Computed values

[DFT (PBEsol)] perovskite polymorph of LaErO3, Pnma (No. 62), zero-stress lattice, pseudocubic setting a ≤ b ≤ c, mechanically clamped single domain at 0 K (remark: not checked against measurements): effective dielectric constant along the c axis over a ±1 MV/cm field range = 51.7, ΔPc at 1 MV/cm = 4.49 μC cm⁻², energy stored per unit volume in a 1 MV/cm field parallel to c = 2.26 J/cm³
[optB88-vdW//rev-vdW-DF2] atomic Br adsorbed on Si-terminated C54-TiSi2(111) (remark: the same calculation in rev-vdW-DF2 missed its lab check on binding energies): harmonic Gibbs free energy of adsorption at 10 Pa and 200 °C = -1.87 eV, harmonic Gibbs free energy of adsorption at 10 Pa and 300 °C = -1.67 eV, harmonic Gibbs free energy of adsorption at 10 Pa and 400 °C = -1.47 eV